Calculated properties

Sr₂TeI₂ (space group P3̄m1)
functional: vdW-DF2
remark: without LO-TO splitting
highest optical phonon frequency at Γ: 143 cm-1